Calculated properties

Q: What does r²SCAN give for AlIr4La2Sn3 (space group P-4m2)?
A: The lattice constant a is 4.404 Å and the lattice constant c is 10.95 Å.

Task: estimate the MVS result for the point defect As_Se in AuSeTl (space group C2/m) (1/12 substitution) (remark: doubtful: the average over energy may be far from the value at the Fermi level itself, and can even change the other way).
Answer: density of states within about 0.4 eV of the Fermi level 0.175 states/eV per atom

Q: What does r2SCAN+D3(BJ) give for NSc2(11-20) (space group P63mc) (film thickness 4.8 Å)?
A: The density of states within about 0.2 eV of the Fermi level is 1.268 states/eV per atom.

Q: What does SevenNet-l3i5 (machine-learned potential) give for the point defect Ge_Pt in In3Pt2 (space group P-3m1) (1/12 substitution)?
A: The substitution energy is 1.91 eV.

Task: estimate the LDA result for Al3Co2Ru (space group P4/mmm).
Answer: density of states within about 0.2 eV of the Fermi level 0.452 states/eV per atom

Task: estimate the TM result for Cl4KTl (space group I41/a).
Answer: energy of formation -1.26 eV/atom

Q: What does r²SCAN give for Al3Ti2Zn(10-10) (space group P63/mmc) (film thickness 13.3 Å)?
A: The work function is 4.17 eV.

Q: What does HSE06 give for the point defect Mg_Cu in CuGaHg2Te4 (space group I-4) (1/5 substitution)?
A: The calculated widest gap near the Fermi level is 0.516 eV and the calculated gap between filled and empty levels is 0.000 eV.

Task: estimate the HSE06 result for Cd2SnSiAs4 (space group I-4).
Answer: volume 26.1 Å³/atom

Task: estimate the r²SCAN result for the neutral point defect Cu_i in LaP2S7Tl2 (space group C2/m) (supercell size: 24 atoms).
Answer: calculated widest gap near the Fermi level 2.034 eV and calculated gap between filled and empty levels 0.000 eV

Q: What does r²SCAN give for Mn substituting for Fe in UFe2Si2 (space group I4/mmm) (1 in 10) (remark: doubtful)?
A: The density of states within about 0.4 eV of the Fermi level is 0.691 states/eV per atom, the spin polarisation near the Fermi level is 30.33 %, the net spin moment of the cell is 6.13 μB and the largest spin moment on one atom is 2.013 μB.

Task: estimate the r²SCAN result for a neutral Au-on-Cu antisite (next to 1 Au, 1 Cu and 6 Sn) in AuCu3Sn2Bi2 (space group P3m1) (32-atom cell).
Answer: mean outward shift of the defect site's first shell of neighbours 0.091 Å and largest shift of a host atom 0.128 Å

Q: What does HSE06 give for AgAu2Zn(11-20) (space group R-3m) (film thickness 13.1 Å) (remark: doubtful: it includes the strain energy of another functional's geometry)?
A: The surface energy is 0.89 J/m2.

Q: What does HSE06 give for the (100) surface of CaNiAsN (space group P4/nmm) (5.5 Å film)?
A: The density of states within about 0.2 eV of the Fermi level is 0.257 states/eV per atom.

Q: What does r²SCAN give for Al4Cu2Ti(11-20) (space group R3m) (film thickness 4.2 Å)?
A: The work function is 4.18 eV.

Task: estimate the PBEsol result for the point defect Li_Hg (site 1 of 2) in HgMgSe2 (space group P1) (1/8 substitution).
Answer: substitution energy -0.72 eV

Task: estimate the r²SCAN result for a (001)-oriented slab of AsIrSb (~9 Å thick, indexed on the ordered crystal's axes, outermost As replaced by Bi).
Answer: work function 4.50 eV

Q: What does optPBE-vdW give for the point defect Au_Y (site 1 of 2) in C-type yttrium(III) oxide (1/16 substitution)?
A: The net spin moment of the cell is 1.998 μB and the largest spin moment on one atom is 0.822 μB.

Task: estimate the HSE06+D3 result for a sheet of InGaSe2 (space group C2/m) (2 layers).
Answer: cleavage energy 0.19 J/m2

Q: What does v2-sregTM give for Cu2Al3 (space group P-3m1)?
A: The density of states within about 0.4 eV of the Fermi level is 0.259 states/eV per atom.

Q: What does r²SCAN give for Ca4Mg(001) (space group P-421c) (film thickness 7.7 Å)?
A: The mean distance to the nearest neighbour is 3.386 Å, the distance between the film's outermost nuclei is 5.955 Å and the shortest distance between two atoms is 3.368 Å.

Task: estimate the GAM result for BeBr3Tl(001) (space group C2/m) (film thickness 5.4 Å) (remark: doubtful: it includes the strain energy of another functional's geometry).
Answer: surface energy 0.05 J/m2

Q: What does PBEsol give for the point defect Tl_In in InSnZr2 (space group P4/mmm) (1/8 substitution)?
A: The substitution energy is 0.44 eV.

Q: What does HISS give for a (001)-oriented slab of GeMgTa (with a thickness of about 14 Å, orientation given in the ordered crystal's own axes)?
A: The calculated band gap is 0.00 eV.